## Ga2AlBN4 (Cm)
DFT-PBEsol results
heat of formation: -0.76 eV/atom

## HgZnTe2 (P63mc)
MACE-MPA-0+D3(BJ) (machine-learned potential) results
heat of formation: -0.22 eV/atom